First-principles data

* monoclinic Y2Co2CSi2 in C2/m, monoclinic, external pressure of 1.5 GPa: GGA-PBEsol lowest optical phonon at the zone centre (negative if imaginary) 154.8 cm⁻¹
* cubic Cs2NaIrCl6 in Fm-3m, cubic, +1.6% axial strain along [110] at fixed cross-section: r2SCAN+D3(BJ) lowest optical phonon at the zone centre (negative if imaginary) 51.37 cm⁻¹, mean electronic relative permittivity 3.095, long-wavelength refractive index (mean over directions) 1.759
* trigonal ordered YIn1.5Ga1.5N4 in P3m1, trigonal: Hartree-Fock lowest optical phonon at the zone centre (negative if imaginary) 38.42 cm⁻¹
* HP-Bi2O3 in P31c, trigonal: r²SCAN (remark: doubtful) lowest optical phonon at the zone centre (negative if imaginary) 17.38 cm⁻¹
* wurtzite-kesterite Cu2ZnSiS4, uniaxial strain ε = -2% along [100]: r²SCAN lowest optical phonon at the zone centre (negative if imaginary) 68.00 cm⁻¹, mean electronic relative permittivity 6.748, long-wavelength refractive index (mean over directions) 2.598
* rhombohedral ordered Ga0.8Al0.2P0.6As0.4 in R3m, rhombohedral: GGA-PBEsol lowest optical phonon at the zone centre (negative if imaginary) 46.91 cm⁻¹, mean lattice thermal conductivity at 300 K 27.46 W/(m K), lattice thermal conductivity across the c axis at 300 K 31.86 W/(m K), lattice thermal conductivity along the c axis at 300 K 18.66 W/(m K), mean lattice thermal conductivity at 300 K with a single isotope of each element 27.98 W/(m K)
* trigonal Ir2Cd3 in P-3m1, trigonal: HSE06 lowest optical phonon at the zone centre (negative if imaginary) 80.44 cm⁻¹
* Ni2PtAg3Bi6 in R-3, -1% biaxial strain in the (0001) plane: GGA-PBEsol lowest optical phonon at the zone centre (negative if imaginary) 54.39 cm⁻¹
* orthorhombic BaSnSSe in Pmm2, orthorhombic: GGA-PBEsol lowest optical phonon at the zone centre (negative if imaginary) -64.46 cm⁻¹
* orthorhombic Mn2FeCo in Pmm2, orthorhombic, external pressure of 4 GPa: MEAM (force field) lowest optical phonon at the zone centre (negative if imaginary) 113.7 cm⁻¹
* hexagonal Ti6AgSn2 in P-62m, hexagonal: MACE-MPA-0 (machine-learned potential) lowest optical phonon at the zone centre (negative if imaginary) 67.39 cm⁻¹
* antiperovskite Ca3SnO in Pm-3m, cubic, -0.75% (111) biaxial strain: GGA-PBEsol lowest optical phonon at the zone centre (negative if imaginary) 115.3 cm⁻¹
* Pt5Ag in P4/mmm: GGA-PBEsol lowest optical phonon at the zone centre (negative if imaginary) 47.61 cm⁻¹
* rhombohedral Ga3Al2N2P3 in R3m, rhombohedral: GGA-PBEsol (remark: doubtful: differences from other cells or methods may come from unequal k-meshes, smearings or other settings) lowest optical phonon at the zone centre (negative if imaginary) 55.59 cm⁻¹
* tetragonal Al3P2As in I-4m2, tetragonal, external pressure of 3 GPa: r²SCAN (remark: doubtful: differences from other cells or methods may come from unequal k-meshes, smearings or other settings) lowest optical phonon at the zone centre (negative if imaginary) 111.2 cm⁻¹
* tetragonal Cu3AgCl4 in I-42m, tetragonal, (001)-plane biaxial strain: +1.6%, cell clamped out of plane: r²SCAN lowest optical phonon at the zone centre (negative if imaginary) 24.53 cm⁻¹
* orthorhombic Li5NBr2 in Immm, orthorhombic, shear strain of +1.12% between the [010] and [100] directions: r²SCAN lowest optical phonon at the zone centre (negative if imaginary) 81.49 cm⁻¹
* cubic CuBC4N4 in P-43m, cubic: GGA-PBEsol lowest optical phonon at the zone centre (negative if imaginary) 87.84 cm⁻¹
* monoclinic PbGe2Br6 in C2/m, monoclinic: rVV10 lowest optical phonon at the zone centre (negative if imaginary) 15.44 cm⁻¹
* tetragonal Ga6P2As3Sb in P-4m2, tetragonal, +2% (001) biaxial strain: GGA-PBEsol lowest optical phonon at the zone centre (negative if imaginary) 47.24 cm⁻¹
* tetragonal Ag2ZnPbS4 in I-4, tetragonal, -1.5% (001) biaxial strain: LDA (remark: doubtful: differences from other cells or methods may come from unequal k-meshes, smearings or other settings) lowest optical phonon at the zone centre (negative if imaginary) 34.54 cm⁻¹
* orthorhombic CaPtGe in Imm2, orthorhombic, external pressure of 3 GPa: SevenNet-0 (machine-learned potential) lowest optical phonon at the zone centre (negative if imaginary) 62.43 cm⁻¹
* rhombohedral BaRh2Zn in R-3m, rhombohedral: HSE06 lowest optical phonon at the zone centre (negative if imaginary) 41.66 cm⁻¹
* orthorhombic LaYMn2Fe2P4 in C222, orthorhombic: MACE-MPA-0 (machine-learned potential) lowest optical phonon at the zone centre (negative if imaginary) 95.00 cm⁻¹